Calculated properties

Formula	Symmetry	Method	Result
BiTeS	C2/m	GGA-PBEsol	a 14.81 angstrom; lattice parameter b 4.266 angstrom; length of lattice vector c 5.636 angstrom; crystal density 6.888 g/cm3; ⟨d$_{NN}$⟩ 2.761 angstrom; β (conventional cell) 93.07 degrees
monoclinic Cs$_3$Tl$_2$GaO$_6$	C2/m	GGA-PBEsol	conduction-band effective mass 0.28 m₀